- tetragonal BaY4In5 (P4/mmm), (110) facet, 5.3 Å film: PET-MAD-S 1.6 (machine-learned potential) surface formation energy 0.84 J/m2
- La2AgAs (Cmcm), (110) surface, 8.0 Å film: r2SCAN surface formation energy 0.87 J/m2
- orthorhombic Sr2PdCuAs4 (Amm2), (010) facet, 11.0 Å film: HSE06 (remark: doubtful: it includes the strain energy of another functional's geometry) surface formation energy 0.82 J/m2
- tetragonal AgCu3 (P4/nmm), (001) facet, 13.7 Å film: LDA (remark: doubtful: it includes the strain energy of another functional's geometry) surface formation energy 1.41 J/m2
- Mo3Al8 (C2/m), (100) surface, 4.5 Å film: PBEsol surface formation energy 2.24 J/m2
- Pb2CdS2Se (P1), (010) surface, 8.4 Å film: PBEsol surface formation energy 0.29 J/m2
- RhNi2Al3 (P4/mmm), (110) surface, 12.3 Å film: HISS (remark: doubtful: it includes the strain energy of another functional's geometry) surface formation energy 1.98 J/m2
- tetragonal SrHF (P4/nmm), (100) facet, 14.3 Å film: LDA (remark: doubtful: it includes the strain energy of another functional's geometry) surface formation energy 0.62 J/m2
- tetragonal Zr4NiAg (P4/mcc), (101) facet, 8.2 Å film: PET-OMat-S (machine-learned potential) surface formation energy 1.41 J/m2
- Cs2SiH6 (Fm-3m), (110) surface, 8.9 Å film: PET-MAD-S 1.6 (machine-learned potential) surface formation energy 0.19 J/m2
- tetragonal Nb8In (I4/mmm), (100) facet, 9.8 Å film: PET-OMAD-S (machine-learned potential) surface formation energy 2.48 J/m2
- Ti4Al (Imma), (100) surface, 4.4 Å film: rev-vdW-DF2 (remark: doubtful: it includes the strain energy of another functional's geometry) surface formation energy 2.01 J/m2
- hexagonal Y4SnC2Bi (P-6m2), (11-20) facet, 7.2 Å film: r2SCAN+D3(BJ)-ATM (remark: doubtful: it includes the strain energy of another functional's geometry) surface formation energy 1.21 J/m2
- orthorhombic K2TiF5 (Immm), (100) facet, 9.9 Å film: N12 (remark: doubtful: it includes the strain energy of another functional's geometry) surface formation energy 0.40 J/m2
- cubic Rb2LaOsO6 (Fm-3m), (110) facet, 6.0 Å film: PBEsol surface formation energy 0.74 J/m2
- monoclinic Rb3BAs2 (C2/c), (110) facet, 13.0 Å film: HISS (remark: doubtful: it includes the strain energy of another functional's geometry) surface formation energy 0.21 J/m2